{"compound": "amorphous MoO3 with 4.1 OH per nm² (a model of molybdenum's native oxide) versus methylated amorphous SiO2 (a model of SiOCH), with 2.8 Si-CH3 and 1.4 OH per nm²", "system": "initial uptake of bis(ethylcyclopentadienyl)ruthenium with no inhibitor, precursor at 10 Pa", "method": "transition-state theory on r2SCAN+rVV10 (no better than guessing on published processes)", "remark": "this method missed its lab check on sticking probabilities; first steps on ideal surfaces, not a film's selectivity; one patch of a glass that a learned potential made; the limits are for a further step that takes 1 s or no time; the slab may have a lower form; this approach missed its lab check on selectivity; uptake on SiOCH may be too high", "lower end of the estimated range of log10 of the oxidised Mo versus SiOCH uptake-rate ratio at 150 °C": 13.5, "lower end of the estimated range of log10 of the oxidised Mo versus SiOCH uptake-rate ratio at 250 °C": 13.6, "upper bound on log10(rox-Mo/r_SiOCH) at 150 °C": 22.8, "upper bound on log10(rox-Mo/r_SiOCH) at 250 °C": 18.6}